With DFT (r2SCAN), we obtain for Hf₂PdO₆ [P321] a magnetization M of 0.0 μB per atom.
With DFT (r2SCAN), we obtain for Ge₂C [P-1] a magnetization M of 0.0 μB per atom.